Computed values

Calculations on monoclinic Ba<sub>2</sub>Zn<sub>2</sub>P<sub>3</sub> (C2/m, monoclinic) with r2SCAN+rVV10 yield a Pugh's ratio B/G of 1.48, a longitudinal speed of sound of 4.57 km s⁻¹, a transverse wave speed c<sub>T</sub> of 2.72 km s⁻¹, a mean sound velocity v<sub>m</sub> of 3.01 km s⁻¹, a Debye temperature T<sub>D</sub> of 310 K and a minimum phonon thermal conductivity of 0.67 W/(m K).

Calculations on hexagonal SrNi<sub>6</sub>Ga<sub>4</sub> (P-6m2, hexagonal) with r2SCAN yield a bulk modulus of 131 GPa.

With r2SCAN+U, we obtain for trigonal NaTlUCl<sub>6</sub> (P-31c, trigonal) an average Na Bader charge of 0.89 e, an average Tl Bader charge of 0.81 e, an average U Bader charge of 2.44 e and an average Cl Bader charge of -0.69 e.

Calculations on tetragonal La<sub>2</sub>HgO<sub>2</sub>S<sub>2</sub> (P4<sub>2</sub>/nmc, tetragonal) with r2SCAN yield a theoretical spin-orbit-corrected direct band-gap energy of 2.01 eV.

Calculations on cubic La<sub>6</sub>YTe<sub>8</sub> (Fm-3m, cubic) with r2SCAN+rVV10 yield a La 5d electron count per atom (filled states) of 2.1, a La 4f electron count per atom (filled states) of 0.2, an occupied La 4f band centre relative to E<sub>F</sub> of -2.25 eV, an Y 4d electron count per atom (filled states) of 1.9, a Te 5s electron count per atom (filled states) of 1.6 and an occupied Te 5s band centre relative to E<sub>F</sub> of -12.05 eV.

With r2SCAN, we obtain for Ga-1212 (Sr<sub>2</sub>YCu<sub>2</sub>GaO<sub>7</sub>) a ⟨V<sub>Bader</sub>⟩(Sr) of 16.4 Å^3, a ⟨V<sub>Bader</sub>⟩(Y) of 11.8 Å^3, a ⟨V<sub>Bader</sub>⟩(Cu) of 9.7 Å^3, a ⟨V<sub>Bader</sub>⟩(Ga) of 9.7 Å^3 and a ⟨V<sub>Bader</sub>⟩(O) of 13.5 Å^3.

Calculations on monoclinic KLuSiS<sub>4</sub> (P2<sub>1</sub>, monoclinic) with r2SCAN+SOC yield a spin-orbit-induced spin splitting in the valence band of 4 meV and a conduction-band spin splitting of 3 meV.

Calculations on cubic Ru<sub>2</sub>ZnGe (Fm-3m, cubic) with r2SCAN yield a DOS at E<sub>F</sub> of 0.85 per eV per atom.

Calculations on trigonal NaCaScCl<sub>6</sub> (P-31c, trigonal) with r2SCAN+rVV10 yield a Sc–Cl nearest-neighbor distance of 2.49 Å, a Ca–Cl nearest-neighbor distance of 2.72 Å and a Na–Cl nearest-neighbor distance of 2.81 Å.

As measured, BaHf0.5Ti0.5O3 (alloy, amorphous) has an optical gap of 4.6 eV (film, direct allowed transition fit, spectroscopic ellipsometry). With HSE06, we obtain for cubic Ba<sub>2</sub>HfTiO<sub>6</sub> (Fm-3m, cubic) a theoretical bandgap of 3.99 eV.

With r2SCAN, we obtain for tetragonal ZrNbAg (P4/nmm, tetragonal) (remark: metallic, and in good metals electrons carry most of the heat) a Pugh's ratio B/G of 2.91, a longitudinal speed of sound of 4.74 km s⁻¹, a transverse wave speed c<sub>T</sub> of 2.30 km s⁻¹, a mean sound velocity v<sub>m</sub> of 2.59 km s⁻¹, a Debye temperature T<sub>D</sub> of 288 K and a minimum phonon thermal conductivity of 0.72 W/(m K).

With HSE06, we obtain for triclinic C<sub>14</sub>H<sub>30</sub>CoN<sub>2</sub>O<sub>16</sub> (P-1, triclinic) a theoretical smallest direct gap of 4.00 eV.